Simulation summary

C15 NbCo2 (space group Fd-3m); DFT (r2SCAN); largest site-resolved magnetic moment: 1.60 Bohr magnetons; volume magnetization μ0M: 1.00 T; absolute spin polarisation at the Fermi level: 4 %; E(lowest non-FM order) − E(FM): 67 meV per magnetic atom
U2Co3Si (space group P63/mmc); DFT (r2SCAN); largest site-resolved magnetic moment: 0.90 Bohr magnetons; volume magnetization μ0M: 0.00 T; absolute spin polarisation at the Fermi level: 0.00 %